First-principles data

| crystal | symmetry | case | method | computed bandgap energy [eV] |
|---|---|---|---|---|
| NiCu (100) | C2/m | slab thickness = 12.1 Å | revPBE | 0.0 |
| Ge₃N₄ | I4̄3d | - | HSE06@PBE | 3.0 |